DFT results

When a molecule of N2 occupying an interstice of the amorphous Ga2O3 network (at a site beside a void where it rests at charge 0 as an N2 molecule, with N bonded to no metal, and N bonded to no metal, Fermi level at the conduction band minimum, against N2 gas) is calculated with HSE (remark: a learned potential made the glass; not checked against measurements; without dispersion; one site in one model), the E^f (q = 0) is 0.72 eV.
We ran transition-state theory on optB88-vdW//r²SCAN+rVV10 on the reaction O-H* + HfCl4 → O-HfCl3* + HCl at a full inhibitor layer of aniline (bound by aniline + OH* → C6H6N* + H2O; 2.7 per nm²), less one molecule per cell, on amorphous TiO2 surface bearing 4.1 OH groups per nm² (1.46 nm² cell, gas at 10 Pa) (remark: not checked against measurements; one patch of a glass that a learned potential made; with estimated vibrations) and found that its Arrhenius activation energy of the reaction from the adsorbed state at 250 °C is 0.76 eV, its common logarithm of the forward reaction rate coefficient (per second, from the adsorbed state) at 250 °C is 5.8, its log10(k_−1/s⁻¹) for the reverse step at 250 °C is 12.7, its Arrhenius activation energy for product desorption into the gas phase at 250 °C is 0.36 eV, its log10(k_des/s⁻¹) of the gaseous product at 250 °C is 12.4 and its log10 of the probability of reaction per gas-surface collision at 250 °C is 0.0.
We ran ωB97M(2)//ωB97M-V on the gas-phase reaction BiH2Br → BiH + HBr (remark: not checked against measurements; the products need a change of spin) and found that its enthalpy of activation at 298 K (one step) is 138.1 kJ mol⁻¹.
When the reactant complex of the gas-phase abstraction Cu(iPr-amd) + Cl → Cu(CH3CH(CH3)NC(CH3)NC(CH3)CH3) + HCl (doublet; iPr-amd: N,N'-diisopropylacetamidinate) is calculated with PW6B95-D3(BJ)//ωB97X-D3(BJ) (remark: not checked against measurements), the enthalpy change from the free reactants at 298 K is -332.5 kJ mol⁻¹.
When a Hf atom (bonded to 7 O at 1.94 to 2.53 Å and 1 H at 2.01 Å; bonded to the added H; 1.5 Å into the orthorhombic Hf0.5Zr0.5O2 from the interface) at interstitial H (charge -1; 3.4 Å into the orthorhombic Hf0.5Zr0.5O2 from the interface) in a stack of Hf0.5Zr0.5O2 (orthorhombic, (100) orientation) on SiO2 (amorphous) is calculated with r²SCAN ΔSCF on HSE06 geometries (remark: atoms' shifts narrowly missed their lab check; one small model of the interface; the alloy is an ordered stand-in; the frozen core made Hf's shifts 21% too large in test molecules), the core-level Hf 4f binding-energy shift (relative to the mean line inside the orthorhombic Hf0.5Zr0.5O2 without the defect) is -0.51 eV.
When NH3_ads + O_ads → NH2_ads + OH_ads over PtSi(011) with Si termination (cell axes b < a < c) is calculated with rev-vdW-DF2 (remark: not checked against measurements; the surface itself rearranges), the ΔE of reaction with adsorbates at infinite separation is -1.02 eV.
We ran harmonic transition-state theory on r²SCAN+rVV10//rev-vdW-DF2 on the dissociation step O2(a) → 2 O(a) over Rh(111) with an adlayer of 6.0 CO per nm² (1.01 nm² cell) (remark: the same calculation in rev-vdW-DF2 missed its lab check on clean surfaces' barriers; any barrier to entering the layer is left out; the slab's lower magnetic state isn't used) and found that its log₁₀ of the reaction probability per gas-surface collision at 300 °C, without blocking by the layer is 0.0.
When SiCl4 adsorbed on amorphous Al2O3 surface bearing 7.2 OH groups per nm² (1.11 nm² cell) is calculated with rev-vdW-DF2//r²SCAN+rVV10 (remark: not checked against measurements; includes a surface proton's move; one patch of a glass that a learned potential made; the slab has a lower form), the molecular adsorption energy (negative if bound) is -0.69 eV.
When a C atom (bonded to 3 H and S) of gaseous methanesulfonic acid (MeSO3H) (isolated molecule) is calculated with HSE06 ΔSCF on r²SCAN+rVV10 geometries, the C 1s CEBE (vs. vacuum, calibrated to one measured line) is 292.21 eV and the C 1s CLS relative to C coordinated to 4 H in an isolated CH4 molecule is 1.37 eV.
When an oxygen–gallium divacancy in ZnGaInO4 in P2/m, no. 10 (Ga and Zn ordered in rows, charge -1, on the O site with 2 Ga at 1.88 to 2.15 Å and 2 Zn at 1.97 Å) is calculated with r²SCAN, the mean Bader charge on 2 O atoms at 3.3 Å from the defect centre is -1.28 e, the mean Bader charge on 2 Zn atoms at 3.3 Å from the defect centre is 1.35 e, the net Bader charge of one gallium atom located 3.5 Å from the centre of the defect is 1.91 e and the mean Bader charge on 2 Zn atoms at 4.1 Å from the defect centre is 1.32 e.
We ran ωB97M-V//r²SCAN+rVV10 on the reaction H(g) + CH3* → CH2* + H2(g) (abstraction by a radical) at a surface C atom on otherwise H-covered diamond(001)-2×1 (a neighbouring C bears H, 1.01 nm² cell) (remark: not checked against measurements) and found that its adsorption energy prior to reaction, negative for binding is 0.07 eV, its E(separated products) − E(separated reactants) is -0.15 eV, its E(adsorbed products) − E(separated reactants), before desorption is -0.20 eV and its ΔE_des of the gaseous product is 0.06 eV.
We ran r²SCAN+rVV10 on the band of the O-H stretch of weakly hydrogen-bonded OH bonded to Si (2 modes per cell) at the reacting site after the step O-H* + Si(nPr)(OMe)3 → O-Si(nPr)(OMe)2* + MeOH on α-cristobalite SiO2(101) surface with 4.9 single silanol groups per nm² (1.6 nm² cell) (remark: such values missed their lab check in r2SCAN+rVV10; the product may have lower forms) and found that its intensity-weighted harmonic frequency ΣI_iω_i/ΣI_i is 3726 cm-1 and its vibrational wavenumber in the harmonic approximation with hydrogen exchanged for deuterium is 2714 cm-1.
When Mn_Ag at the unstable stacking fault along the 1/6[11-2] slip path on (111) in Ag in Fm-3m, no. 225 is calculated with r²SCAN, the magnetic moment of Mn at the site nearest the fault plane is 4.39 μ_B and the μ(Mn) far from the fault is 4.38 μ_B.
When the loss of CO from FeF2(CO)4 to give FeF2(CO)3 in the gas phase is calculated with r²SCAN-D4//ωB97X-D3(BJ) (remark: not checked against measurements; a ground state's spin is unsure), the bond dissociation energy D_0 is 1.25 eV.
When the isolated neutral Ti–Cr diatomic system (lowest electronic state found, the interaction energy over the bare nuclei's repulsion) is calculated with scalar-relativistic r²SCAN (remark: not checked against measurements), the interatomic screening function at 0.2 Å separation is 0.261, the interatomic screening function at 0.25 Å separation is 0.203, the interatomic screening function at 0.3 Å separation is 0.157, the interatomic screening function at 0.35 Å separation is 0.122, the interatomic screening function at 0.4 Å separation is 0.0974 and the interatomic screening function at 0.45 Å separation is 0.0794.
We ran r²SCAN ΔSCF on a vacancy of Mo next to a vacancy of S in 2H-MoS2 in P63/mmc (2H polytype, at the measured lattice, charge 0, atom: S with 2 Mo at 2.28 Å, part of the defect) (remark: such values missed their lab check, which had only other elements) and found that its initial-state S 2p binding-energy shift with respect to the pristine crystal is 0.26 eV.
We ran ωB97X-D3(BJ) on the post-reaction complex in the gas-phase reaction of HN(CH3)2 with Si(OCH3)(OSiH3)3 to give Si(OH)(OSiH3)3 and N(CH3)3 (singlet; second reactant: a molecular model of a methoxy group; surface modeled: silica) and found that its S_rel (298 K, 1 bar, separated reactants as zero) is -186.8 J/(mol K) and its total Hirshfeld charge of the reactant 1 fragment is 0.22 e.
We ran HSE06 on r²SCAN geometries on an O atom (bonded to 1 In, 1 Ga and 1 Zn; 3.09 Å from the defect) at an O vacancy (charge 0; the missing O was bonded to 1 In, 1 Ga and 1 Zn; nearest metals In at 1.1 Å, Zn at 1.8 Å, Ga at 2.9 Å, Zn at 3.1 Å and Zn at 3.3 Å) in amorphous oxide with a metal composition of In:Ga:Zn = 1:1:4 (remark: such values missed their lab check; a learned potential made the glass) and found that its nuclear quadrupole coupling constant C_Q of ¹⁷O is 4.53 MHz.
When an O atom (bonded to 2 Ga and 1 Zn at 1.91 to 1.95 Å) in amorphous oxide with a metal composition of In:Ga:Zn = 1:1:2 (defect-free, quenched sample 6) is calculated with LAK on r²SCAN geometries (remark: such values missed their lab check; a learned potential made the glass), the nuclear quadrupole coupling constant C_Q of ¹⁷O is 4.30 MHz.
When the initial uptake of MoCl5 after the inhibitor aniline (100 Pa; a full layer wherever it stays) on clean Mo(110) surface versus an a-SiO2 surface with 4.1 OH groups per nm² (precursor at 10 Pa) is calculated with transition-state theory on r²SCAN+rVV10 (no better than guessing on published processes) (remark: this method missed its lab check on sticking probabilities; first steps on ideal surfaces, not a film's selectivity; one patch of a glass that a learned potential made; the limits are for a further step that takes 1 s or no time; the slab has a lower form; this approach missed its lab check on selectivity; uptake on SiO2 may be too low), the log10 uptake-rate ratio, Mo(110) over SiO2, at 400 °C (lower bound) is 0.0, the log10 uptake-rate ratio, Mo(110) over SiO2, at 550 °C (lower bound) is -0.1, the upper limit of the common logarithm of the uptake rate on Mo(110) divided by that on SiO2, 400 °C is 1.8 and the upper limit of the common logarithm of the uptake rate on Mo(110) divided by that on SiO2, 550 °C is 2.2.
We ran GGA-PBEsol on wurtzite GaN with 33.3% Gd on the cation sublattice ((0001) film at -2% biaxial strain, one quasi-random Ga32Gd16N48 cell) (remark: not checked against measurements) and found that its electromechanical coupling coefficient k_t² is 3.2 %.
We ran r²SCAN+rVV10 on polar orthorhombic HfO2 (space group Pca2₁) ((011) film at +1% biaxial strain, uniform polarization reversal with oxygen crossing the cation planes, through Pbcm) and found that its mean anion shift relative to the cation sublattice is 0.707 Å and its effective anion charge averaged over the switching path is -2.05 e.
When the gas-phase dissociative ionization e⁻ + BCl3(PMe3) → BCl3 + PMe3⁺ + 2 e⁻ is calculated with PBE0-D3(BJ)//ωB97X-D3(BJ) (remark: not checked against measurements), the Eth (thermochemical, 0 K) is 8.98 eV.
When the wet chemical oxidation of the Si-Sn bond in SiGeSn (cluster model SiH2(OH)-SnH3) by HO2⁻ in water (3 further explicit waters, etchant at 1 mol/L, multistep oxidation) is calculated with DLPNO-CCSD(T)/CBS//B3LYP-D4 plus ωB97M-V/SMD solvation (remark: this method missed its lab check), the reactant-complex free energy at 25 °C, referenced to the free reactants is -14.8 kJ mol⁻¹, the activation free energy from the separated reactants to the first transition state (Si–O bond formation) at 25 °C is 21.9 kJ mol⁻¹, the ΔG(INT1, adduct) at 25 °C relative to separated reactants is -4.9 kJ mol⁻¹, the G(TS2) − G(separated reactants) for the Si–Sn bond-breaking step at 25 °C is 5.0 kJ mol⁻¹, the Gibbs free energy change at 25 °C from the separated reactants to the second intermediate, with the bond broken and a new group bonded to the central atom is -44.4 kJ mol⁻¹ and the Gibbs energy of the third transition state relative to the separated reactants (Sn-O forms and O-O breaks, 25 °C) is -14.2 kJ/mol.
We ran RPBE ΔSCF on r²SCAN+rVV10 geometries on a C atom (bonded to H and 2 C, and to Ti of the surface; C-C 1.36 to 1.48 Å, C-surface Ti 2.74 Å; one of 2 alike) of intact adsorbed pyridine on clean TiN(100) slab (coverage 0.86 per nm²) (remark: its lab check passed, but had no case like this) and found that its EB(C 1s) (EF = 0, calibrated to one experimental line) is 284.38 eV.
When an interstitial H atom near the interface of a SiO2 layer on Si(110) (2.2 Å into the Si from interface 1, bonded to 2 Si at charge +1, bonded to 1 Si at charge -1) is calculated with HSE (remark: one site in one model), the spin-only total magnetic moment of the supercell, charge state 0 is 1 μ_B, the d(H–Si), shortest bond of the H atom, q = 0 is 1.542 Å, the IAO atomic charge of H for the defect in charge state 0 is -0.14 e and the maximum Hirshfeld spin moment on a single atom (Si), charge state 0 is 0.33 μ_B.
We ran r²SCAN-D4//ωB97X-D3(BJ) on the gas-phase dissociative electron attachment e⁻ + MoCp2Cl → MoCp2 + Cl⁻ (remark: not checked against measurements) and found that its Eth (thermochemical, 0 K) is -0.01 eV.
We ran r²SCAN+rVV10 on perovskite SrTiO3 with 2 N for O and 1 O vacancy in 4 formula units (lowest arrangement found, stress-free, space group P1, pseudocubic axes a ≤ b ≤ c) (remark: this method missed its lab check; the cell is polar, so this may be a frozen ferroelectric's response; omits the quantum motion that keeps real SrTiO3 non-polar) and found that its soft-mode frequency (E ∥ a) is 168 cm-1, its soft-mode frequency ωs in the b direction is 86 cm-1, its wavenumber of the soft transverse optical phonon polarised along c is 86 cm-1, its soft-mode dielectric strength normalised to the sum over all polar phonons (E ∥ a) is 0.14, its relative weight of the soft mode in the phonon part of the permittivity (E ∥ b) is 0.15 and its proportion of the ionic dielectric response along c arising from the soft phonon is 0.17.
We ran LAK with a full core hole on r²SCAN geometries on an O atom (neighbours Zn at 1.96 Å (which has 4 O), In at 2.08 Å (6 O), In at 2.17 Å (5 O), Zn at 2.31 Å (5 O); 2.68 Å from the defect) at an O vacancy (charge 0; the missing O was bonded to 2 In and 1 Zn; nearest metals In at 1.7 Å, Zn at 1.7 Å, In at 1.8 Å, Zn at 3.4 Å and Zn at 3.5 Å) in a-InZnO (In:Zn = 1:1) (1 eV broadening, energy scale calibrated to ZnO's measured peak) (remark: not checked against measurements; a learned potential made the glass) and found that its O K-edge σ_abs at peak 1 of 4 is 0.83 Mb, its O K-edge absorption cross section at the 2nd of 4 peaks is 0.68 Mb, its maximum cross-section of the 3rd of 4 peaks in the O K-edge absorption spectrum is 0.72 Mb and its oxygen K-edge X-ray absorption cross section at peak 4 of 4 is 0.44 Mb.
We ran rev-vdW-DF2 on the reaction IrCl(CO)3(g) + 3/2 HCHO(g) → Ir(s) + 9/2 CO(g) + H2(g) + HCl(g) (remark: this method missed its lab check, putting depositions too far uphill) and found that its electronic contribution to the reaction energy is 2.55 eV, its reaction free energy at 200 °C with each gas at 1 bar is -0.37 eV, its reaction free energy at 300 °C with each gas at 1 bar is -0.90 eV and its reaction free energy at 400 °C with each gas at 1 bar is -1.42 eV.
When oxygen-substituted layered hexagonal Al0.75Sc0.25N, held flat, with O on 12.5% of anion sites and charge-compensating vacancies on 4.17% of cation sites (stress-free, one quasi-random Al34Sc12N42O6 cell) is calculated with DFT-LDA (remark: not checked against measurements), the E − Ewz is 69.3 meV per formula unit.
We ran rev-vdW-DF2 on the surface reaction CHOH_ads → COH_ads + H_ads on Al3Sc(111), Al/Sc termination (remark: this method missed its lab check) and found that its Ea from the adsorbed reactant is 1.34 eV.